a-InGaZnO4 (cooling rate 270 K/ps), Zn atom (neighbours O at 1.93, 2.00 and 2.04 Å; H at 1.69 Å; nearest metal Zn at 2.83 Å; 1.64 Å from the defect) at an O vacancy holding one H (charge +1; as H on metal; the missing O was bonded to 1 In, 1 Ga and 2 Zn; nearest metals Zn at 1.6 Å, In at 2.2 Å, Zn at 2.6 Å, Ga at 3.1 Å and In at 3.4 Å)
functional: r2SCAN ΔSCF
remark: not checked against measurements; a learned potential made the glass; includes a lasting rearrangement of the glass; without the cell's charged background, about 0.2 eV higher per unit of positive charge
Zn 2p core-level shift (CLS) from the mean Zn binding energy in the pristine film: 0.08 eV